HSE06 + transition-state theory with r2SCAN prefactors gives the H$_2$ interstitial in amorphous In-Zn oxide with a cation ratio of In:Zn = 1:1 (mean over sites next to voids) (remark: a learned potential made the glass; not checked against measurements) a log10 of the lowest-energy-barrier H$_2$ hop rate per second at 100 °C (charge 0) of -2.8, a log10 of the lowest-energy-barrier H$_2$ hop rate per second at 250 °C (charge 0) of 1.5 and a log10 of the lowest-energy-barrier H$_2$ hop rate per second at 400 °C (charge 0) of 3.9.
r2SCAN+rVV10 on rescaled PBEsol geometries predicts that the [$\bar{1}$2$\bar{1}$0]-oriented step edge on the (10$\bar{1}$0) face of Ru (P6$_3$/mmc) (1 ML high, unreconstructed) (remark: this method missed its lab check; run without spin, though a magnetic state lies lower) has a formation energy per unit step length extrapolated to the non-interacting step limit from terrace widths between 8.5 and 16.9 Å of 105.3 meV/Å.